Computed values

crystal  theory  remark  result
PtSe2 (2L)  r2SCAN+rVV10  this method failed a lab check: work of separation  interfacial work of separation 0.337 J m-2
Fm-3m HfN(100)/Pnma TiSi(210) stack  r2SCAN+rVV10  -  separation work 2.17 J m-2; minimum interfacial distance 2.46 Å; contact potential -2.27 eV
I4/mmm NbPd3(001)/P63/mmc TaS2(0001) stack  r2SCAN+rVV10  -  separation work 2.63 J m-2; minimum interfacial distance 2.38 Å; contact potential -1.36 eV
P63/mmc PtSn(10-10)/R-3m MgAl2Se4(0001) stack  r2SCAN+rVV10  this method failed a lab check: work of separation  separation work 0.26 J m-2